GaAs in No. 216, stretched along [100] with all other stress components relaxed to a constant 4 GPa hydrostatic pressure, stress and strain in excess of their hydrostatic values by r2SCAN meta-GGA => d(Ga–As) of the most stretched bond at tensile strain ε = 0% 2.415 Å, d(Ga–As) of the most stretched bond at tensile strain ε = 1% 2.418 Å, d(Ga–As) of the most stretched bond at tensile strain ε = 2.5% 2.423 Å, d(Ga–As) of the most stretched bond at tensile strain ε = 5% 2.432 Å, d(Ga–As) of the most stretched bond at tensile strain ε = 7.5% 2.443 Å, d(Ga–As) of the most stretched bond at tensile strain ε = 10% 2.455 Å